{"compound": "amorphous In-Ga-Zn-O (In:Ga:Zn = 3:2:1)", "system": "Zn atom (bonded to 3 O; to 4 O without the defect; 2.47 Å from the defect) at an O vacancy (charge 0; the missing O was bonded to 1 Ga and 3 Zn; nearest metals Zn at 1.6 Å, Ga at 1.7 Å, Zn at 2.3 Å, Zn at 2.5 Å and In at 3.2 Å)", "method": "LAK on r2SCAN geometries", "remark": "such values missed their lab check; a learned potential made the glass", "electric quadrupole interaction constant C_Q(⁶⁷Zn) [MHz]": 56.6}
{"compound": "a-Ga-Zn-O (cation ratio Ga:Zn = 1:2)", "system": "Zn atom (bonded to 4 O at 1.90 to 2.09 Å), undefected host, quenched structure no. 5", "method": "r²SCAN", "remark": "such values missed their lab check; a learned potential made the glass", "electric quadrupole interaction constant C_Q(⁶⁷Zn) [MHz]": 26.4, "EFG asymmetry parameter η": 0.47}
{"compound": "amorphous In-Ga-Zn-O (In:Ga:Zn = 5:1:6)", "system": "Zn atom (bonded to 4 O; 3.15 Å from the defect) at an O vacancy holding one H (charge -1; as H on metal; the missing O was bonded to 2 In and 2 Zn; nearest metals Zn at 1.8 Å, In at 1.9 Å, In at 1.9 Å, Zn at 2.5 Å and Zn at 3.1 Å)", "method": "r²SCAN", "remark": "such values missed their lab check; a learned potential made the glass; the structure isn't a minimum in HSE06; metals trap two of the electrons, and in HSE06 such forms are almost never as stable as charge +1", "electric quadrupole interaction constant C_Q(⁶⁷Zn) [MHz]": -16.5, "EFG asymmetry parameter η": 0.36}
{"compound": "amorphous In-Ga-Zn oxide (In:Ga:Zn = 1:3:2)", "system": "Zn atom (bonded to 4 O; 3.57 Å from the defect) at interstitial H (charge -1; as H on metal; nearest metals Zn at 1.8 Å, In at 2.0 Å, Zn at 2.0 Å, Ga at 3.1 Å and Zn at 3.6 Å)", "method": "HSE06 on r2SCAN geometries", "remark": "such values missed their lab check; a learned potential made the glass; usually not the lowest form at this charge; includes a lasting rearrangement of the glass", "electric quadrupole interaction constant C_Q(⁶⁷Zn) [MHz]": 26.3}